Task: estimate the r2SCAN on r2SCAN+rVV10 geometries result for a free-standing (101) film of 6 cation layers cut from tetragonal (P42/nmc) ZrO2 (indexed on a 3.6 × 3.6 × 5.2 Å cell, bare, doped with 1 Ce for Zr per 45 Å² cell, dopants in the outermost cation layer) (remark: not checked against measurements).
Answer: Ce incorporation energy per Ce (fluorite CeO2 in, monoclinic ZrO2 out) -0.651 eV per Ce and change in the vacuum level difference across the slab relative to the undoped slab (surface closer to the dopants minus surface farther away) -0.35 eV

Task: estimate the r2SCAN on r2SCAN+rVV10 geometries result for an unsupported (110) slab of rutile TiO2 (space group P42/mnm) containing 6 cation layers (2×1 cell, bare, 1 Ce_Ti per 38 Å² cell, dopants in the second cation layer) (remark: not checked against measurements).
Answer: solution energy (taking up fluorite CeO2 and giving off rutile TiO2) 2.066 eV per Ce and change in the vacuum level difference across the slab relative to the undoped slab (surface closer to the dopants minus surface farther away) 0.40 eV